{"formula": "tetragonal YSc4N5", "sg": "I4/m, No. 87", "xc": "r²SCAN", "volume per atom [A^3/atom]": 12}
{"formula": "orthorhombic Zr2TiCo2Si3", "sg": "Cmc2_1, No. 36", "xc": "r2SCAN+rVV10", "volume per atom [A^3/atom]": 15}